Crystal  Space group  Case  Method  Remark  Result
ZrReSi  P31m  neutral missing rhenium atom, 27-atom cell, from the pure elements  DFT (PBEsol)  -  E_form 2.4 eV
Mg2TiGeO6  R3  neutral oxygen interstitial, 40-atom cell, from the pure elements  DFT (PBE)  -  E_form 1.8 eV
Ta4W2CN5  Pm  sulfur dopant on a nitrogen site (site 5 of 5), 1 in 10  r2SCAN meta-GGA  -  ΔE_sub 3.0 eV
C  Fd-3m  (110) surface, 3.8 Å film, hydrogen-capped  r²SCAN+rVV10  -  E_vac − E_CBM 0.8 eV
ordered Sn0.25Ge0.25Si0.5O2  P-1  -  WC  -  orientationally averaged effective hole mass (harmonic average) 1.356 m₀
ordered Hf0.75Ti0.25Se2  -  neutral titanium on the hafnium site in a sheet, 36-atom cell  DFT (PBE)  -  ionisation energy 5.4 eV
ordered MoS1.5Te0.5  P3m1  neutral molybdenum on the tellurium site, 24-atom cell, from the pure elements  rVV10  -  E_form 3.3 eV
ordered GaSe0.5S0.5  R3m  freestanding sheet, 3 layers  HSE06@PBE  doubtful  E_vac − E_CBM 4.2 eV
ordered Sc0.5In0.5N  P2/m  neutral missing indium atom (site 1 of 2), 24-atom cell, from the pure elements  DFT (PBEsol)  -  E_form 4.8 eV
LaGaTe3  P3m1  -  PBE+D3(BJ)  doubtful  orientationally averaged effective hole mass (harmonic average) 0.504 m₀
CdI2-type magnesium iodide  -  selenium dopant on an iodine site, 1 in 18  r²SCAN+D3(BJ)  -  a-axis lattice constant 4.151 Å; length of lattice vector c 6.852 Å; average distance from the dopant site to its 3 nearest neighbors 2.646 Å; ΔV/V (per-atom volumes) -0.621 %
ordered Ge0.25Si0.75O2  C2/m  nitrogen dopant on an oxygen site (site 2 of 3), 6.25% N  HSE06@PBE  -  theoretical energy of the lowest unoccupied state relative to the highest occupied state 2.927 eV; total magnetization of the cell 1 μB; maximum site-projected spin moment 0.292 μB
fluorite-type PtGa2  -  silicon dopant on a gallium site, 1 in 16  PET-OMat-S (machine-learned potential)  -  ΔE_sub 0.1 eV
ordered AlP0.4As0.6  R3m  neutral missing phosphorus atom (site 2 of 2), 40-atom cell, from the pure elements  DFT (PBEsol)  -  E_form 3.9 eV
RuIr (11-20) surface  R-3m  4.0 Å film  r2SCAN meta-GGA  -  mean nearest-neighbour distance 2.520 Å; slab thickness between the outermost nuclei 2.476 Å; shortest nearest-neighbor distance 2.445 Å
ordered W0.25Mo0.75Te2  Imm2  neutral missing tellurium atom (site 4 of 4), 24-atom cell, from the pure elements  PET-OMAD-S (machine-learned potential)  doubtful: it includes the strain energy of another functional's geometry  E_form 2.9 eV
D022 titanium trialuminide (100) surface  I4/mmm  5.7 Å film  DFT (PBE)  -  density of electronic states g(E) within roughly 0.2 eV on either side of the Fermi level 0.872 states/eV per atom
BaZrAg2Sb4  P4mm  tungsten dopant on a zirconium site, 1 in 4  DFT-LDA  doubtful  ΔE_sub 4.2 eV
CoFe  -  (110) film, about 10 Å thick  r2SCAN meta-GGA  -  net magnetic moment μ 2.3 μB/atom
Al3BN4  -  freestanding sheet  r2SCAN meta-GGA  -  E_vac − E_CBM 2.1 eV
ordered GaP0.25As0.25Sb0.5 (010) surface  Cm  6.2 Å film  HSE06@PBE  -  theoretical minimum direct band gap 0.948 eV
Pd2Si  P31m  neutral Pd-on-Si antisite (site 2 of 2), 27-atom cell  r²SCAN+rVV10  -  density of electronic states g(E) within roughly 0.4 eV on either side of the Fermi level 0.356 states/eV per atom
Y2Al3SnSi  Cm  antimony dopant on a tin site, 1 in 4  r2SCAN meta-GGA  -  ΔE_sub -0.3 eV
ScGaO3  R32  -  DFT (PBEsol)  doubtful  orientationally averaged effective hole mass (harmonic average) 1.404 m₀